First-principles data

Compound  Space group  Case  Method  Remark  Formation enthalpy [eV per atom]  observed
Ba2O6SnTi  Pmm2  -  SevenNet-l3i5 (machine-learned potential)  -  -2.64  -
LaNaTe2  R-3m  -  MACE-MPA-0+D3(BJ) (machine-learned potential)  -  -1.40  -
delta′-niobium nitride  -  started as NiAs type  DFT (PBEsol)  doubtful: it includes the strain energy of another functional's geometry  -1.21  NbN (phase not stated): formation enthalpy = -59 kcal/mol, or -1.28 eV/atom (298 K)
CoIn2Sn  P3m1  -  DFT (PBE)  -  0.18  -
MgZn7O8  R3m  -  PBEsol+D3  -  -1.78  -
Hf3P2S3  P-62m  -  PET-OMat-S (machine-learned potential)  -  -1.13  -
CNZr3  R-3  -  DFT (r2SCAN)  -  -1.17  -
CaO6PbSn2  P4/mmm  -  DFT-LDA  -  -2.03  -